{"formula": "fluorinated α-Al2O3(0001), with 10.2 F per nm²", "case": "reaction Al(Me2amd)2* + F* + H(Me2amd)(g) → Al(Me2amd)3* + HF(g) (Me2amd = N,N'-dimethylacetamidinate) at a top Al atom (originally bonded to 3 F and 3 O), in a rebuilt form of the surface, 1.37 nm² cell", "xc": "RPBE//r²SCAN+rVV10", "remark": "not checked against measurements; a state may be metastable; the surface has many rebuilt forms, and lower ones may exist", "reaction energy ΔE for taking up the ligand [eV]": 2.59}